Computed values

With r²SCAN, we obtain for a Ga atom (bonded to 5 O; 3.31 Å from the defect) at interstitial H (charge -1; as H on metal; nearest metals Zn at 1.7 Å, Ga at 2.0 Å, In at 2.2 Å, In at 2.3 Å and Zn at 2.9 Å) in a-InGaZnO (In:Ga:Zn = 2:3:1) (remark: such values missed their lab check; a learned potential made the glass; usually not the lowest form at this charge) a C_Q (e²qQ/h) of ⁷¹Ga of -11.8 MHz and an asymmetry parameter η of the electric field gradient tensor of 0.75.